Calculated properties

Compound & Space group & System & Functional & ⁷⁵As NQCC [MHz] & N↑ − N↓ in the atom's Voronoi cell [electrons] \\
\hline
zinc-blende GaAs & F-43m & As on Ga's site next to Te on As's site, charge 0, spin 1/2, about C3v symmetry, nucleus: As with 3 As at 2.51 Å, part of the defect and with the most spin & DD-PBE0 on HSE06 geometries & -199 & 0.319 \\